DFT results

AlIn2NAs2(100) surface (Imm2, No. 44), film thickness 3.8 Å | PBE | computed bandgap energy 0.7 eV
B2 PtAl (Pm-3m), (110) surface, 19.7 Å film | MEAM (force field) | surface formation energy 1.9 J/m^2
Ge2SiN4 (Imma, No. 74), neutral germanium antisite on the silicon site (GeSi), 28-atom cell, μ_i = μ_i(pure element) | PET-OMat-S (machine-learned potential) | defect formation enthalpy ΔH_f 2.5 eV
WC-type niobium(III) nitride(11-20) surface (P-6m2, No. 187), film thickness 4.4 Å | r2SCAN+rVV10 | D(E) averaged from about 0.2 eV below to about 0.2 eV above E_F 0.746 states/eV per atom
PbF4 (lead(IV) fluoride) (I4/mmm, No. 139), nanosheet, 3-layer | HSE06@PBE | CBM depth below vacuum 8.1 eV
Si3GeC2 (Cc), (010) surface, 5.0 Å film | PBE+D3(BJ) | WF 5.1 eV
BiAu3 (Pmmn, No. 59) | PBEsol | heat of formation 0.0 eV per atom
AlGa3N2P2(010) surface (Cm, No. 8), film thickness 3.5 Å | r2SCAN+D3(BJ) | CBM depth below vacuum 3.2 eV